Calculated properties

aluminum phosphide (110)/SiGe(110) heterostructure; r2SCAN+rVV10 with HSE06 band edges (remark: not checked against measurements); barrier height for holes going from AlP to SiGe: -1.64 eV; barrier height for electrons going from SiGe to AlP: -0.38 eV
Li$_2$AgSb(110)/potassium zinc fluoride (110) heterostructure; r2SCAN+rVV10 with HSE06 band edges; barrier height for holes going from Li$_2$AgSb to KZnF$_3$: 5.71 eV; barrier height for electrons going from KZnF$_3$ to Li$_2$AgSb: 0.00 eV
gallium germanium telluride (0001)/orthorhombic perovskite barium titanate (100) heterostructure; r2SCAN+rVV10 with HSE06 band edges; barrier height for holes going from GaGeTe to BaTiO$_3$: 2.73 eV; barrier height for electrons going from BaTiO$_3$ to GaGeTe: 0.02 eV
Cmcm Ca3VN3(100) on Ia-3 Ho2O3(100); r2SCAN+rVV10 with HSE06 band edges (remark: 4f levels left out); barrier height for holes going from Ca$_3$VN$_3$ to Ho$_2$O$_3$: 2.91 eV; barrier height for electrons going from Ho$_2$O$_3$ to Ca$_3$VN$_3$: -0.72 eV
zinc tin phosphide (110)/zinc silicon arsenide (110) heterostructure; r2SCAN+rVV10 with dielectric-dependent hybrid r2SCAN band edges (remark: not checked against measurements); barrier height for holes going from ZnSnP$_2$ to ZnSiAs$_2$: -0.18 eV; barrier height for electrons going from ZnSiAs$_2$ to ZnSnP$_2$: -0.17 eV
indium arsenide (110)/copper gallium telluride (110) heterostructure; r2SCAN+rVV10; barrier height for holes going from InAs to CuGaTe$_2$: -0.47 eV
I-42d ZnSnP2(100) on Pm-3m PbTiO3(100); r2SCAN+rVV10 with HSE06 band edges; barrier height for holes going from ZnSnP$_2$ to PbTiO$_3$: 0.05 eV; barrier height for electrons going from PbTiO$_3$ to ZnSnP$_2$: -0.94 eV
InGaP$_2$(100) [zincblende (110)]/InGaAs$_2$(100) [zincblende (110)] heterostructure; r2SCAN+rVV10 (remark: not checked against measurements); barrier height for holes going from InGaP$_2$ to InGaAs$_2$: -0.47 eV; barrier height for electrons going from InGaAs$_2$ to InGaP$_2$: 0.68 eV
P42/mnm RuIn3(001) on I-42m Zr3GeO8(001); r2SCAN+rVV10 with HSE06 band edges; barrier height for holes going from RuIn$_3$ to Zr$_3$GeO$_8$: 4.60 eV; barrier height for electrons going from Zr$_3$GeO$_8$ to RuIn$_3$: -0.55 eV
magnesium silicon arsenide (001)/copper indium oxide (11$\bar{2}$0) heterostructure; r2SCAN+rVV10 with HSE06 band edges; barrier height for holes going from MgSiAs$_2$ to CuInO$_2$: 0.76 eV; barrier height for electrons going from CuInO$_2$ to MgSiAs$_2$: 0.83 eV
F-43m InAs(110) on F-43m CuI(110); r2SCAN+rVV10 with HSE06 band edges (remark: not checked against measurements); barrier height for holes going from InAs to CuI: 0.34 eV; barrier height for electrons going from CuI to InAs: -1.93 eV
CaGeN$_2$(110)/lead telluride (111) heterostructure; r2SCAN+rVV10 with HSE06 band edges; barrier height for holes going from CaGeN$_2$ to PbTe: -1.23 eV
Ho$_2$O$_2$Se(01$\bar{1}$1)/silver bromide (111) heterostructure; r2SCAN+rVV10 with HSE06 band edges (remark: 4f levels left out); barrier height for holes going from Ho$_2$O$_2$Se to AgBr: 1.19 eV; barrier height for electrons going from AgBr to Ho$_2$O$_2$Se: 2.21 eV
InGaP$_2$(112) [zincblende (110)]/zinc silicon arsenide (110) heterostructure, fit 3; r2SCAN+rVV10 with HSE06 band edges (remark: not checked against measurements); barrier height for holes going from InGaP$_2$ to ZnSiAs$_2$: -0.24 eV; barrier height for electrons going from ZnSiAs$_2$ to InGaP$_2$: -0.16 eV
cadmium telluride (110)/silicon(110) heterostructure; r2SCAN+rVV10 with HSE06 band edges; barrier height for holes going from CdTe to Si: -0.66 eV; barrier height for electrons going from Si to CdTe: -0.49 eV; vs experimental value: the interface of Si with CdTe: valence band offset 0.75 eV (Si's edge is the higher, Si overlayer on f substrate, photoemission), conduction band offset 0.42 eV (in size, amorphous Si on cleaved CdTe, photoemission)
boron phosphide (110)/copper niobium selenide (110) heterostructure; r2SCAN+rVV10 with HSE06 band edges; barrier height for holes going from BP to Cu$_3$NbSe$_4$: 0.20 eV; barrier height for electrons going from Cu$_3$NbSe$_4$ to BP: 0.00 eV
lanthanum indate (100)/Bi$_2$MoO$_6$(100) heterostructure; r2SCAN+rVV10 with HSE06 band edges; barrier height for holes going from LaInO$_3$ to Bi$_2$MoO$_6$: 0.13 eV; barrier height for electrons going from Bi$_2$MoO$_6$ to LaInO$_3$: 1.44 eV
hafnium diselenide (0001)/barium zincate (10$\bar{1}$0) heterostructure; r2SCAN+rVV10 with HSE06 band edges; barrier height for holes going from HfSe$_2$ to BaZnO$_2$: -0.03 eV; barrier height for electrons going from BaZnO$_2$ to HfSe$_2$: -3.01 eV
Ga$_2$AsP(100) [zincblende (110)]/silver tetrafluoroaurate (110) heterostructure; r2SCAN+rVV10 with HSE06 band edges; barrier height for holes going from Ga$_2$AsP to AgAuF$_4$: 1.70 eV; barrier height for electrons going from AgAuF$_4$ to Ga$_2$AsP: 1.16 eV
disilicon dinitride oxide (110)/rhombohedral lanthanum aluminate (0001) heterostructure; r2SCAN+rVV10 with HSE06 band edges; barrier height for holes going from Si$_2$N$_2$O to LaAlO$_3$: 2.05 eV; barrier height for electrons going from LaAlO$_3$ to Si$_2$N$_2$O: 3.46 eV
hexagonal molybdenum disulfide (0001)/aluminum phosphide (110) heterostructure; r2SCAN+rVV10 with HSE06 band edges; barrier height for holes going from MoS$_2$ to AlP: 0.60 eV; barrier height for electrons going from AlP to MoS$_2$: -0.22 eV
Si$_3$Ge(112) [diamond structure (110)]/zinc tin phosphide (110) heterostructure, fit 3; r2SCAN+rVV10 with dielectric-dependent hybrid r2SCAN band edges (remark: not checked against measurements); barrier height for holes going from Si$_3$Ge to ZnSnP$_2$: 0.36 eV; barrier height for electrons going from ZnSnP$_2$ to Si$_3$Ge: -0.62 eV
lanthanum rhodate (001)/silver sulfate (011) heterostructure; r2SCAN+rVV10 with HSE06 band edges; barrier height for holes going from LaRhO$_3$ to Ag$_2$SO$_4$: 1.82 eV; barrier height for electrons going from Ag$_2$SO$_4$ to LaRhO$_3$: 0.80 eV
Ba$_4$Sb$_2$O(001)/silicon carbide (110) (F$\bar{4}$3m) heterostructure; r2SCAN+rVV10 with HSE06 band edges; barrier height for holes going from Ba$_4$Sb$_2$O to SiC: 1.82 eV; barrier height for electrons going from SiC to Ba$_4$Sb$_2$O: 0.55 eV